Computed values

We ran HSE12s on rhombohedral Cu3AuS2 (copper gold sulfide) in R32, rhombohedral and found that its calculated lowest direct band-gap energy E_dir is 2.644 eV and its hole effective mass (harmonic mean over directions) is 1.106 m₀.

When trigonal MgZn5S3Te3 in P3m1, trigonal (+1.5% uniaxial strain along [11-20]) is calculated with HSE06@PBE, the calculated lowest direct band-gap energy E_dir is 1.256 eV.